At the MACE-MPA-0 (machine-learned potential) level, Nb6MoCo (Pmmm) shows a G_Hill of 46.46 GPa, a Young's modulus E in the Hill approximation of 129.9 GPa, a Poisson's ratio (Hill) of 0.398, an isotropic aggregate VP of 5.596 km/s, a polycrystalline transverse sound velocity of 2.308 km/s and an elastic-constant Debye temperature TD of 302.7 K. According to PET-MAD-S 1.6 (machine-learned potential), VTaSiC3 (P3m1) has a G_Hill of 101.5 GPa, a Young's modulus E in the Hill approximation of 261.8 GPa, a C11 of 362.6 GPa, a C12 of 104.9 GPa, a C13 of 138.7 GPa and a C33 of 387.0 GPa. At the EAM (force field) level, Co3Pd4Ni (Pmm2) shows a G_Hill of 47.53 GPa, a Young's modulus E in the Hill approximation of 130.6 GPa, a Poisson's ratio (Hill) of 0.374, an isotropic aggregate VP of 4.754 km/s, a polycrystalline transverse sound velocity of 2.135 km/s and an elastic-constant Debye temperature TD of 303.7 K. According to DFT (PBEsol), SrSnZr2O6 (R3) has a G_Hill of 34.13 GPa, a Young's modulus E in the Hill approximation of 89.58 GPa, a C11 of 189.5 GPa, a C12 of 103.6 GPa and a C13 of 57.31 GPa. According to MACE-MPA-0 (machine-learned potential), In5GaP5Sb (Pmm2) has a G_Hill of 25.10 GPa, a Young's modulus E in the Hill approximation of 66.30 GPa, a Poisson's ratio (Hill) of 0.321, an empirical Vickers hardness estimate of 3.791 GPa, an isotropic aggregate VP of 4.497 km/s and a polycrystalline transverse sound velocity of 2.311 km/s. According to MACE-MPA-0 (machine-learned potential), chalcopyrite CdGeP2 has a G_Hill of 23.24 GPa, a Young's modulus E in the Hill approximation of 62.44 GPa, a C11 of 99.51 GPa, a C12 of 62.89 GPa, a C13 of 55.09 GPa and a C33 of 70.00 GPa. At the EAM (force field) level, CoPtNi2 (I-4m2) shows a G_Hill of 62.82 GPa, a Young's modulus E in the Hill approximation of 170.7 GPa, a C11 of 243.0 GPa, a C12 of 178.1 GPa, a C13 of 179.2 GPa and a C33 of 251.1 GPa. According to PET-OMat-S (machine-learned potential), MnCoPt2Ni2 (P2/m) has a G_Hill of 82.93 GPa, a Young's modulus E in the Hill approximation of 217.3 GPa, a Poisson's ratio (Hill) of 0.310, an isotropic aggregate VP of 4.765 km/s, a polycrystalline transverse sound velocity of 2.499 km/s and an elastic-constant Debye temperature TD of 354.3 K. At the rev-vdW-DF2 level, KPb2F5 (I4/mmm) shows a G_Hill of 17.18 GPa, a Young's modulus E in the Hill approximation of 42.88 GPa, a C11 of 93.54 GPa, a C12 of 25.66 GPa and a C13 of 8.14 GPa. At the SevenNet-l3i5+D3(BJ) (machine-learned potential) level, SbIn3Se6 (P21/m) shows a G_Hill of 14.74 GPa, a Young's modulus E in the Hill approximation of 38.18 GPa, a Poisson's ratio (Hill) of 0.295, an isotropic aggregate VP of 2.920 km/s, a polycrystalline transverse sound velocity of 1.573 km/s and an elastic-constant Debye temperature TD of 176.0 K. At the PET-OMat-S (machine-learned potential) level, MgPd4Ag4 (I4/mmm) shows a G_Hill of 41.79 GPa, a Young's modulus E in the Hill approximation of 111.7 GPa, a C11 of 191.3 GPa, a C12 of 61.78 GPa, a C13 of 91.65 GPa and a C33 of 148.7 GPa. At the PET-MAD-S 1.6 (machine-learned potential) level, Ca4HgPb2 (R-3m) shows a G_Hill of 23.00 GPa, a Young's modulus E in the Hill approximation of 55.47 GPa, a C11 of 62.35 GPa, a C12 of 16.31 GPa, a C13 of 15.62 GPa and a C33 of 63.04 GPa. According to CHGNet 0.3.0 (machine-learned potential), AsIn2AlO6 (R3) has a G_Hill of 25.10 GPa, a Young's modulus E in the Hill approximation of 67.34 GPa, a C11 of 181.6 GPa, a C12 of 92.71 GPa, a C13 of 41.09 GPa and a C33 of 58.38 GPa. According to SevenNet-l3i5 (machine-learned potential), SrMnSb (P4/nmm) (pressure: 4.5 GPa) has a G_Hill of 18.61 GPa, a Young's modulus E in the Hill approximation of 49.05 GPa, a C11 of 73.78 GPa, a C12 of 21.49 GPa, a C13 of 34.43 GPa and a C33 of 78.19 GPa. At the PET-OMat-S (machine-learned potential) level, KNiRhCl6 (P-31c) shows a G_Hill of 10.63 GPa, a Young's modulus E in the Hill approximation of 27.38 GPa, a frequency of the highest optical mode at Γ in the computed cell of 314.0 1/cm, a ΔE relative to the P312 configuration of 0.009 meV atom⁻¹, a Poisson's ratio (Hill) of 0.288 and an isotropic aggregate VP of 3.507 km/s. At the BEEF-vdW level, C10H8BI2N2 (P-1) shows a G_Hill of 2.75 GPa, a Young's modulus E in the Hill approximation of 7.35 GPa and a Poisson's ratio (Hill) of 0.334. According to PET-MAD-S 1.6 (machine-learned potential), Ba3SiCl2 (Immm) has a G_Hill of 13.83 GPa, a Young's modulus E in the Hill approximation of 34.50 GPa, a Poisson's ratio (Hill) of 0.247, an isotropic aggregate VP of 3.266 km/s, a polycrystalline transverse sound velocity of 1.893 km/s and an elastic-constant Debye temperature TD of 188.3 K. According to SevenNet-l3i5 (machine-learned potential), Mn2Zr2CGe2 (I4/mmm) has a G_Hill of 44.72 GPa, a Young's modulus E in the Hill approximation of 117.5 GPa, a C11 of 152.2 GPa, a C12 of 57.79 GPa, a C13 of 85.42 GPa and a C33 of 211.4 GPa. At the PET-OMat-S (machine-learned potential) level, MnFeSi2 (P4/mmm) shows a G_Hill of 101.7 GPa, a Young's modulus E in the Hill approximation of 264.2 GPa, a C11 of 356.4 GPa, a C12 of 140.9 GPa, a C13 of 157.8 GPa and a C33 of 343.4 GPa. At the GFN1-xTB (tight binding) level, SiGe (Pnnm) (lattice fixed to that of SiSn) shows a G_Hill of 27.54 GPa, a Young's modulus E in the Hill approximation of 70.85 GPa, a Poisson's ratio (Hill) of 0.286, an isotropic aggregate VP of 5.462 km/s, a polycrystalline transverse sound velocity of 2.989 km/s and an elastic-constant Debye temperature TD of 330.2 K. At the PET-OMAD-S (machine-learned potential) level, Cu2CdSnSe3Te (Ama2) shows a G_Hill of 18.50 GPa, a Young's modulus E in the Hill approximation of 49.93 GPa, a frequency of the highest optical mode at Γ in the computed cell of 217.3 1/cm, a ΔE relative to the Cm configuration of 6.817 meV atom⁻¹, a Poisson's ratio (Hill) of 0.350 and an isotropic aggregate VP of 3.675 km/s. At the MACE-MPA-0 (machine-learned potential) level, MnIr3Pd (Imm2) (remark: not the ground state) shows a G_Hill of 123.6 GPa, a Young's modulus E in the Hill approximation of 318.9 GPa, a Poisson's ratio (Hill) of 0.290, an isotropic aggregate VP of 4.931 km/s, a polycrystalline transverse sound velocity of 2.679 km/s and an elastic-constant Debye temperature TD of 367.2 K. According to PET-MAD-S 1.6 (machine-learned potential), BaSr3Pd (I4mm) has a G_Hill of 9.20 GPa, a Young's modulus E in the Hill approximation of 22.71 GPa, a C11 of 30.21 GPa, a C12 of 8.28 GPa, a C13 of 6.99 GPa and a C33 of 24.06 GPa. At the DFT (PBEsol) level, C4H14Br2CoN2O6 (P21/c) shows a G_Hill of 7.12 GPa, a Young's modulus E in the Hill approximation of 18.15 GPa, a largest local spin magnetic moment μ_spin of 2.521 μB, a Poisson's ratio (Hill) of 0.274, an isotropic aggregate VP of 3.254 km/s and a polycrystalline transverse sound velocity of 1.815 km/s.